Simulation summary

r²SCAN predicts that orthorhombic CuTiS3 in Pnma has an absorptive part of the interband relative permittivity at 0.5 eV of 30, an absorptive part of the interband relative permittivity at 0.75 eV of 9.4, an absorptive part of the interband relative permittivity at 1 eV of 4.3, an absorptive part of the interband relative permittivity at 1.25 eV of 2.8, an absorptive part of the interband relative permittivity at 1.5 eV of 4.4 and an absorptive part of the interband relative permittivity at 2 eV of 8.4.

r²SCAN+rVV10 gives monoclinic Y4GeAsTe2 in P2/m an absorptive part of the interband relative permittivity at 0.5 eV of 1.5, an absorptive part of the interband relative permittivity at 0.75 eV of 0.39, an absorptive part of the interband relative permittivity at 1 eV of 0.46, an absorptive part of the interband relative permittivity at 1.25 eV of 2.0, an absorptive part of the interband relative permittivity at 1.5 eV of 6.0 and an absorptive part of the interband relative permittivity at 2 eV of 8.8.

r²SCAN gives cubic LaScAgAl in F-43m an absorptive part of the interband relative permittivity at 0.5 eV of 49, an absorptive part of the interband relative permittivity at 0.75 eV of 49, an absorptive part of the interband relative permittivity at 1 eV of 30, an absorptive part of the interband relative permittivity at 1.25 eV of 25, an absorptive part of the interband relative permittivity at 1.5 eV of 21 and an absorptive part of the interband relative permittivity at 2 eV of 12.

r²SCAN predicts that Mg2AgGa2 in C2/m has an absorptive part of the interband relative permittivity at 3 eV of 13 and an absorptive part of the interband relative permittivity at 5 eV of 2.8.

r²SCAN predicts that orthorhombic Sc4CS in Imma has an absorptive part of the interband relative permittivity at 3 eV of 7.9 and an absorptive part of the interband relative permittivity at 5 eV of 6.5.

r²SCAN gives InGa2 in Imma an absorptive part of the interband relative permittivity at 3 eV of 8.0 and an absorptive part of the interband relative permittivity at 5 eV of 1.9.

r²SCAN predicts that tetragonal Sr2MgCu3Sb4 in P-4m2 has an absorptive part of the interband relative permittivity at 0.5 eV of 1.7, an absorptive part of the interband relative permittivity at 0.75 eV of 3.1, an absorptive part of the interband relative permittivity at 1 eV of 4.4, an absorptive part of the interband relative permittivity at 1.25 eV of 5.0, an absorptive part of the interband relative permittivity at 1.5 eV of 4.7 and an absorptive part of the interband relative permittivity at 2 eV of 8.5.

r²SCAN gives orthorhombic Ba2Pd5Ag5 in Pmmm an absorptive part of the interband relative permittivity at 3 eV of 9.8 and an absorptive part of the interband relative permittivity at 5 eV of 4.8.

r²SCAN gives TiNi6Ge in P4/mmm an absorptive part of the interband relative permittivity at 3 eV of 14 and an absorptive part of the interband relative permittivity at 5 eV of 8.8.

r²SCAN predicts that orthorhombic Ca2CuGe6 in Amm2 has an absorptive part of the interband relative permittivity at 0.5 eV of 68, an absorptive part of the interband relative permittivity at 0.75 eV of 39, an absorptive part of the interband relative permittivity at 1 eV of 26, an absorptive part of the interband relative permittivity at 1.25 eV of 27, an absorptive part of the interband relative permittivity at 1.5 eV of 22 and an absorptive part of the interband relative permittivity at 2 eV of 14.

r²SCAN gives hexagonal Rh2Zn3Sn2 in P63/mmc an absorptive part of the interband relative permittivity at 3 eV of 11 and an absorptive part of the interband relative permittivity at 5 eV of 8.9.

r²SCAN gives cubic ordered Sr0.5Ca0.5Zn2 in F-43m an absorptive part of the interband relative permittivity at 3 eV of 4.8 and an absorptive part of the interband relative permittivity at 5 eV of 5.9.